DFT results

Formula; Space group; Case; Functional; Remark; Result
RuAl; Pm-3m; in uniaxial strain normal to (100), lateral lattice held; RPBE; -; "true tensile stress (at 1.2% tensile strain) 3.45 GPa; true tensile stress (at 3% tensile strain) 8.11 GPa; true tensile stress (at 6% tensile strain) 14.7 GPa; true tensile stress (at 9% tensile strain) 20.0 GPa; true tensile stress (at 12% tensile strain) 24.4 GPa; true tensile stress (at 15% tensile strain) 27.8 GPa"
titanium nitride (TiN); Fm-3m; under uniaxial tension along [210], all other stress components relaxed; DFT (PBEsol); past the first instability in r2SCAN; "true tensile stress (at 12.5% tensile strain) 37.6 GPa; true tensile stress (at 15% tensile strain) 39.2 GPa; true tensile stress (at 16.1% tensile strain) 39.3 GPa; true tensile stress (at 17.5% tensile strain) 39.1 GPa; true tensile stress (at 20% tensile strain) 37.8 GPa"
Ta; Im-3m; under a constant hydrostatic pressure of 8 GPa, in tension along [111], other stresses relaxed, stress and strain counted from the hydrostatic state; r2SCAN meta-GGA; -; "true tensile stress (at 12.5% tensile strain) 16.1 GPa; true tensile stress (at 15% tensile strain) 19.3 GPa; true tensile stress (at 17.5% tensile strain) 22.2 GPa; true tensile stress (at 20% tensile strain) 25.1 GPa"
CoSi2; Fm-3m; fluorite-type structure, under a constant hydrostatic tension of 2 GPa, in tension along [100], other stresses relaxed, stress and strain counted from the hydrostatic state; r2SCAN meta-GGA; "run without spin, though a magnetic state lies lower at the highest stress; past the first instability in r2SCAN"; "true tensile stress (at 45% tensile strain) 38.7 GPa; true tensile stress (at 47.5% tensile strain) 39.4 GPa; true tensile stress (at 50% tensile strain) 40.0 GPa; true tensile stress (at 52.5% tensile strain) 40.3 GPa; true tensile stress (at 55% tensile strain) 40.5 GPa; true tensile stress (at 57.5% tensile strain) 40.5 GPa"
GaAs; F-43m; under a constant hydrostatic pressure of 8 GPa, in tension along [111], other stresses relaxed, stress and strain counted from the hydrostatic state; r2SCAN meta-GGA; -; "true tensile stress (at 1% tensile strain) 1.64 GPa; true tensile stress (at 2.5% tensile strain) 4.16 GPa; true tensile stress (at 5% tensile strain) 8.13 GPa; true tensile stress (at 7.5% tensile strain) 11.8 GPa; true tensile stress (at 10% tensile strain) 15.2 GPa; true tensile stress (at 12.5% tensile strain) 18.1 GPa"
Mo; Im-3m; uniaxial tension along [100] superimposed on a constant hydrostatic pressure of 8 GPa, other stress components relaxed, stress and strain relative to the hydrostatic state; r2SCAN meta-GGA; -; "true tensile stress (at 1% tensile strain) 4.25 GPa; true tensile stress (at 2.5% tensile strain) 10.3 GPa; true tensile stress (at 5% tensile strain) 19.3 GPa; true tensile stress (at 7.5% tensile strain) 26.4 GPa; true tensile stress (at 10% tensile strain) 31.5 GPa; true tensile stress (at 12.5% tensile strain) 33.7 GPa"
C; Fd-3m; tensile axis [100], superimposed isotropic tension held at 2 GPa, remaining stresses relaxed, with the hydrostatically expanded crystal as the stress and strain reference; r2SCAN meta-GGA; -; "true tensile stress (at 1% tensile strain) 10.7 GPa; true tensile stress (at 2.5% tensile strain) 26.5 GPa; true tensile stress (at 5% tensile strain) 51.7 GPa; true tensile stress (at 7.5% tensile strain) 75.3 GPa; true tensile stress (at 10% tensile strain) 97.2 GPa; true tensile stress (at 12.5% tensile strain) 117.5 GPa"
Si; Fd-3m; ordered alloy formed by replacing 1 out of every 16 Si atoms with In, neutral Si15In supercell, space group F-43m, uniaxial tension along [111], all other stress components relaxed; DFT (PBEsol); -; "true tensile stress (at 1% tensile strain) 1.07 GPa; true tensile stress (at 2.5% tensile strain) 2.81 GPa; true tensile stress (at 5% tensile strain) 6.08 GPa; true tensile stress (at 7.5% tensile strain) 9.38 GPa; true tensile stress (at 10% tensile strain) 12.4 GPa; true tensile stress (at 12.5% tensile strain) 14.8 GPa"